DFT results

ordered W₀.₇₅Mo₀.₂₅Se₂, 2D slab, keeping the W₃MoS₈ lattice
functional: HSE06@PBE
calculated bandgap energy: 1.88 eV

aluminum nitride (P6̄m2)
functional: mBJ
calculated bandgap energy: 1.45 eV
observed: AlN (wurtzite, P63mc): band gap 6.2 eV (300 K, direct)

ordered Ga₀.₇₅Al₀.₂₅Sb (Amm2), uniaxial [010] strain of +2%
functional: GLLB-SC
calculated bandgap energy: 0.59 eV

SnK₂GeCl₆ (Pm), -1.5% equibiaxial strain in (100)
functional: DFT-PBEsol
calculated bandgap energy: 2.80 eV